Compound	Case	Method	Remark	Result
non-crystalline SiO₂ with fluorine at an areal density of 4.1 atoms/nm²	band of the Si-F stretch of F bonded to Si (4 modes per cell), cell area 1.5 nm²	DFT-PBEsol	not checked against measurements; one small patch, and a learned potential made the glass; rough, from few k-points	in-plane IR intensity per cell (x + y) 530 km/mol
initially bare Si(100), with buckled dimers (p(2×2)), then modified (added HBr: 6.8 per nm²)	recoil ejection of SiBr3(SiH) from the surface, kick along the outward normal to the group SiBr3(SiH) as a whole, which has 2 Si-Si bonds to the surface and whose Si lies 3.10 Å below the highest atom, 1.18 nm² cell at 0 K, one trajectory after a recoil of 7.341 eV	r2SCAN molecular dynamics	-	peak restoring force F_max on SiBr₃(SiH) 3.33 eV/Å; SiBr₃(SiH) height relative to its initial position at maximum force 1.90 Å; emission angle θ with respect to the surface normal as the SiBr₃(SiH) comes clear 14 deg; translational kinetic energy of SiBr₃(SiH) parallel to the surface at the moment of escape 0.01 eV; internal kinetic energy E_kin,int of SiBr₃(SiH) on clearing the surface 0.75 eV; lattice kinetic energy as the departing SiBr₃(SiH) clears the slab 0.41 eV
ZnO (P63mc) at a doping level of 2.6×10²¹ cm⁻³ (6.25% substitution of Zn by Pb)	periodic neutral impurities, r2SCAN lattice of the undoped host, spin-orbit coupling neglected	TASK on r2SCAN geometries	not checked against measurements	doped-to-undoped conduction band velocity ratio at the filling level for one electron per dopant, corrected for supercell band folding 0.85; spectral weight retained by the unfolded CB at the energy that one electron per dopant would fill it to 61 %; Pb contribution to the conduction band at the energy reached by filling it with one electron per dopant 11 %; host CB weight on the substitution site before doping (at EF for one electron per dopant) 2.7 %
Al₂O₃/As-terminated GaAs(001)	As atom (bonded to 1 Al at 2.38 Å, 1 As at 2.48 Å and 2 Ga at 2.48 to 2.53 Å; 2.5 Å from the defect's centre; 1.4 Å into the GaAs from the interface) at an As dangling bond (backed by two Ga and one As) (charge -1; 1.2 Å into the GaAs from the interface) in a stack	DFT-HSE06	one small model of the interface	q_IAO(As) in the ground state -0.14 e